With r²SCAN+rVV10, we obtain for I-42m Cu2HgGeS4(110) on F-43m CdTe(110) an ideal work of separation (W_sep) of 0.418 J/m², a minimum distance across the interface d_min of 2.49 Å and an interface dipole of 0.734 eV. With r²SCAN+rVV10, we obtain for P-3m1 Ho2O2Se(0001) on P-3m1 CaMg2As2(0001) an ideal work of separation (W_sep) of 0.795 J/m², a minimum distance across the interface d_min of 2.09 Å and an interface dipole of -0.268 eV. Calculations on R3m InSe(0001) on R-3m NaYS2(0001) with r²SCAN+rVV10 yield an ideal work of separation (W_sep) of 0.293 J/m², a minimum distance across the interface d_min of 3.15 Å and an interface dipole of 0.771 eV. With r²SCAN+rVV10, we obtain for F-43m BN(110) on Pnna SnWO4(010) an ideal work of separation (W_sep) of 0.266 J/m², a minimum distance across the interface d_min of 2.46 Å and an interface dipole of 0.539 eV. Calculations on a film of rhombohedral NaYS2 (10-14) on orthorhombic K2PtS2 (011) with r²SCAN+rVV10 yield an ideal work of separation (W_sep) of 0.393 J/m², a minimum distance across the interface d_min of 3.05 Å and an interface dipole of 0.882 eV. With r²SCAN+rVV10, we obtain for a film of orthorhombic Cu3Sn (100) on rhombohedral ScBO3 (10-11) (remark: this method failed a lab check: work of separation) an ideal work of separation (W_sep) of 0.513 J/m². With r²SCAN+rVV10, we obtain for a film of tetragonal CuMnAs (001) on cubic ZrRh3 (100) an ideal work of separation (W_sep) of 4.75 J/m², a minimum distance across the interface d_min of 2.45 Å and a work function difference (CuMnAs minus ZrRh3) of 0.508 eV. With r²SCAN+rVV10, we obtain for a film of monoclinic As2Te3 (201) on tetragonal SnO2 (100) an ideal work of separation (W_sep) of 0.290 J/m², a minimum distance across the interface d_min of 3.02 Å and an interface dipole of -1.24 eV. With r²SCAN+rVV10, we obtain for a film of tetragonal CdZnTe2 (100) [zincblende (110)] on monoclinic TaON (11-1) an ideal work of separation (W_sep) of 0.428 J/m², a minimum distance across the interface d_min of 2.38 Å and an interface dipole of -0.00952 eV. Calculations on C2/m TiO(20-1) on Fm-3m TaN(100) with r²SCAN+rVV10 yield an ideal work of separation (W_sep) of 1.84 J/m², a minimum distance across the interface d_min of 2.09 Å and a work function difference (TiO minus TaN) of -0.240 eV. Calculations on a film of L12 Ni3Si (111) on fcc Ag (111) with r²SCAN+rVV10 yield an ideal work of separation (W_sep) of 2.72 J/m², a minimum distance across the interface d_min of 2.47 Å and a work function difference (Ni3Si minus Ag) of 0.557 eV. Calculations on a film of monoclinic Ti8Se3 (20-1) on cubic NiAl (110) with r²SCAN+rVV10 yield an ideal work of separation (W_sep) of 3.33 J/m², a minimum distance across the interface d_min of 2.30 Å and a work function difference (Ti8Se3 minus NiAl) of -1.16 eV. With r²SCAN+rVV10, we obtain for a film of rhombohedral Ba2PCl (0001) on rhombohedral Al2O3 (0001) an ideal work of separation (W_sep) of 0.726 J/m², a minimum distance across the interface d_min of 2.14 Å and an interface dipole of 1.44 eV. With r²SCAN+rVV10, we obtain for a film of anti-ThCr2Si2-type La2BiO2 (101) on post-perovskite CaPtO3 (010) (remark: this method failed a lab check: work of separation) an ideal work of separation (W_sep) of 3.14 J/m². With r²SCAN+rVV10, we obtain for a film of cubic LaS (100) on cubic CdS (100) (remark: this method failed a lab check: work of separation) an ideal work of separation (W_sep) of 1.51 J/m². Calculations on Au (111)/SrSnO3 (001) with r²SCAN+rVV10 (remark: this method failed a lab check: a work of adhesion's change between two substrates) yield a separation work of 0.860 J/m², a work of adhesion (capped at twice the metal surface energy) of 0.857 J/m² and a contact angle θ of 107 degrees. Calculations on Fd-3m YPt2(100) on Pm-3n V3Sb(100) with r²SCAN+rVV10 yield an ideal work of separation (W_sep) of 3.42 J/m², a minimum distance across the interface d_min of 2.44 Å and a work function difference (YPt2 minus V3Sb) of 0.395 eV. Calculations on a film of cubic TaC (100) on hexagonal BaAgSb (10-10) with r²SCAN+rVV10 (remark: this method failed a lab check: work of separation) yield an ideal work of separation (W_sep) of 0.732 J/m². With r²SCAN+rVV10, we obtain for a film of tetragonal Ba2Nb5O9 (001) on fcc Cu (110), fit 3 an ideal work of separation (W_sep) of 1.50 J/m², a minimum distance across the interface d_min of 2.02 Å and a work function difference (Ba2Nb5O9 minus Cu) of -1.24 eV. With r²SCAN+rVV10, we obtain for a film of cubic LaS (100) on tetragonal CuGaTe2 (110) (remark: this method failed a lab check: work of separation) an ideal work of separation (W_sep) of 1.10 J/m². Calculations on a film of cubic TaN (100) on chalcopyrite AgInTe2 (001) with r²SCAN+rVV10 (remark: this method failed a lab check: work of separation) yield an ideal work of separation (W_sep) of 0.998 J/m². Calculations on P4/mmm MnGa(001) on Fd-3m MgAl2O4(110), fit 2 with r²SCAN+rVV10 (remark: this method failed a lab check: work of separation) yield an ideal work of separation (W_sep) of 1.50 J/m². With r²SCAN+rVV10, we obtain for Ag (111)/TiO2-terminated BaTiO3 (001) (remark: this method failed a lab check: a work of adhesion's change between two substrates) a separation work of 0.900 J/m², a work of adhesion (capped at twice the metal surface energy) of 0.899 J/m² and a contact angle θ of 106 degrees. With r²SCAN+rVV10, we obtain for a film of fcc Pt (110) on zinc-blende BeTe (110) (remark: this method failed a lab check: work of separation) an ideal work of separation (W_sep) of 2.20 J/m².